According to r²SCAN molecular dynamics, the N primary knock-on atom (PKA) in trisilicon tetranitride (Si$_{3}$N$_{4}$) (β-Si$_{3}$N$_{4}$, PKA off the threefold axes and bonded to 3 Si, 182-atom supercell, 0 K, recoil direction [-0.5 1 -0.5 -0.02], 62° from the direction to a bonded neighbor, impact parameter 0.0 Å with the N atom 4.8 Å ahead) (remark: not checked against measurements; from the kinematics of one head-on collision with a free atom) has a minimum H ion energy to give the threshold recoil (for any lasting damage) of 113 eV, a minimum He ion energy to give the threshold recoil (for any lasting damage) of 41.1 eV, a minimum B ion energy to give the threshold recoil (for any lasting damage) of 28.9 eV, a minimum F ion energy to give the threshold recoil (for any lasting damage) of 29.1 eV, a minimum Ar ion energy to give the threshold recoil (for any lasting damage) of 36.9 eV and a minimum As ion energy to give the threshold recoil (for any lasting damage) of 53.5 eV.

According to r²SCAN molecular dynamics, the As primary knock-on atom (PKA) in cubic gallium monoarsenide (GaAs) [#216] (struck atom bonded to 4 Ga, 144 atoms per cell, 0 K, momentum transfer along [0.17 -1 0.01], 48° off the direction to a bonded atom, Ga lying 4.4 Å downrange at a lateral offset of 1.6 Å) (remark: not checked against measurements; from the kinematics of one head-on collision with a free atom) has a minimum H ion energy to give the threshold recoil (for any lasting damage) of 286 eV, a minimum He ion energy to give the threshold recoil (for any lasting damage) of 77.9 eV, a minimum B ion energy to give the threshold recoil (for any lasting damage) of 34.0 eV, a minimum F ion energy to give the threshold recoil (for any lasting damage) of 23.2 eV, a minimum Ar ion energy to give the threshold recoil (for any lasting damage) of 16.5 eV and a minimum As ion energy to give the threshold recoil (for any lasting damage) of 15.0 eV.

At the r²SCAN molecular dynamics level, the Al primary knock-on atom (PKA) in hexagonal aluminium nitride (AlN) [#186] (hexagonal wurtzite lattice, struck atom bound to 4 nitrogen atoms, cell of 192 atoms at 0 K, knocked in the [0.91 -0.22 -0.69 -1] direction, 48° from heading straight for a bonded atom, initial line of flight missing the nitrogen atom 4.3 Å ahead by 0.9 Å) (remark: not checked against measurements; from the kinematics of one head-on collision with a free atom) shows a minimum H ion energy to give the threshold recoil (for any lasting damage) of 295 eV, a minimum He ion energy to give the threshold recoil (for any lasting damage) of 91.1 eV, a minimum B ion energy to give the threshold recoil (for any lasting damage) of 50.2 eV, a minimum F ion energy to give the threshold recoil (for any lasting damage) of 42.3 eV, a minimum Ar ion energy to give the threshold recoil (for any lasting damage) of 42.6 eV and a minimum As ion energy to give the threshold recoil (for any lasting damage) of 52.7 eV.

At the r²SCAN molecular dynamics level, a recoiling Mg atom in MgO [Fm-3m] (bonded to 6 O, 184-atom cell at 0 K, kicked about 3° off [111], 52° from pointing at a bonded neighbour, on a line that passes 0.2 Å from the O atom 3.6 Å ahead) (remark: this method missed its lab check in oxides; from the kinematics of one head-on collision with a free atom) shows a minimum H ion energy to give the threshold recoil (for any lasting damage) of 422 eV, a minimum He ion energy to give the threshold recoil (for any lasting damage) of 133 eV, a minimum B ion energy to give the threshold recoil (for any lasting damage) of 75.7 eV, a minimum F ion energy to give the threshold recoil (for any lasting damage) of 65.5 eV, a minimum Ar ion energy to give the threshold recoil (for any lasting damage) of 68.6 eV and a minimum As ion energy to give the threshold recoil (for any lasting damage) of 87.2 eV.

At the r²SCAN molecular dynamics level, a recoiling O atom in HfO2 (monoclinic baddeleyite structure, axes a < b < c, β = 99°, bonded to 4 Hf, 192-atom cell at 0 K, kicked about 3° off [001], 50° from pointing at a bonded neighbour, on a line that passes 0.2 Å from the O atom 2.6 Å ahead) (remark: this method missed its lab check in oxides; may be off, as a trajectory didn't conserve energy well; from the kinematics of one head-on collision with a free atom) shows a minimum H ion energy to give the threshold recoil (for any lasting damage) of 88.3 eV, a minimum He ion energy to give the threshold recoil (for any lasting damage) of 30.8 eV, a minimum B ion energy to give the threshold recoil (for any lasting damage) of 20.5 eV, a minimum F ion energy to give the threshold recoil (for any lasting damage) of 19.8 eV, a minimum Ar ion energy to give the threshold recoil (for any lasting damage) of 24.1 eV and a minimum As ion energy to give the threshold recoil (for any lasting damage) of 34.0 eV.

At the r²SCAN molecular dynamics level, the Al primary knock-on atom (PKA) in aluminum(III) oxide (Al$_{2}$O$_{3}$) (corundum-type, 190-atom simulation cell at 0 K, primary knock-on atom bonded to 6 O, launched ~3° from directly away from one bonded neighbour and 14° from directly towards another, 61° from [0001], aimed to miss the O atom 1.9 Å ahead by 0.5 Å) (remark: this method missed its lab check in oxides; from the kinematics of one head-on collision with a free atom) shows a minimum H ion energy to give the threshold recoil (for any lasting damage) of 205 eV, a minimum He ion energy to give the threshold recoil (for any lasting damage) of 63.1 eV, a minimum B ion energy to give the threshold recoil (for any lasting damage) of 34.8 eV, a minimum F ion energy to give the threshold recoil (for any lasting damage) of 29.3 eV, a minimum Ar ion energy to give the threshold recoil (for any lasting damage) of 29.5 eV and a minimum As ion energy to give the threshold recoil (for any lasting damage) of 36.5 eV.

According to r²SCAN molecular dynamics, a recoiling C atom in SiC [F-43m] (bonded to 4 Si, 184-atom cell at 0 K, kicked along [1 0.08 0.09], 55° from pointing at a bonded neighbour, on a line that passes 0.5 Å from the C atom 4.3 Å ahead) (remark: not checked against measurements; from the kinematics of one head-on collision with a free atom) has a minimum H ion energy to give the threshold recoil (for any lasting damage) of 75.6 eV, a minimum He ion energy to give the threshold recoil (for any lasting damage) of 28.8 eV, a minimum B ion energy to give the threshold recoil (for any lasting damage) of 21.7 eV, a minimum F ion energy to give the threshold recoil (for any lasting damage) of 22.8 eV, a minimum Ar ion energy to give the threshold recoil (for any lasting damage) of 30.4 eV and a minimum As ion energy to give the threshold recoil (for any lasting damage) of 45.3 eV.

According to r²SCAN molecular dynamics, a recoiling Si atom in Si [Fd-3m] (bonded to 4 Si, 144-atom cell at 0 K, kicked about 3° off [111], 3° from pointing at a bonded neighbour, on a line that passes 0.1 Å from the Si atom 2.4 Å ahead) (remark: not checked against measurements; may be too low, as the damage wasn't relaxed; from the kinematics of one head-on collision with a free atom) has a minimum H ion energy to give the threshold recoil (for any lasting damage) of 93.4 eV, a minimum He ion energy to give the threshold recoil (for any lasting damage) of 28.6 eV, a minimum B ion energy to give the threshold recoil (for any lasting damage) of 15.6 eV, a minimum F ion energy to give the threshold recoil (for any lasting damage) of 13.0 eV, a minimum Ar ion energy to give the threshold recoil (for any lasting damage) of 12.9 eV and a minimum As ion energy to give the threshold recoil (for any lasting damage) of 15.8 eV.